DFT results

[HSE06-D3(BJ)//r2SCAN+rVV10] a-Al2O3 with an OH site density of 7.2 sites/nm², reaction O-H* + SiPh(OMe)3 → O-SiPh(OMe)2* + MeOH (SiPh(OMe)3 = trimethoxy(phenyl)silane), 2.22 nm² cell (remark: not checked against measurements; one patch of a glass that a learned potential made; the slab has a lower form): reaction energy with the products still adsorbed, referenced to the separated reactants = -1.75 eV, overall reaction energy, separated reactants to separated products = -0.96 eV, product desorption energy = 0.79 eV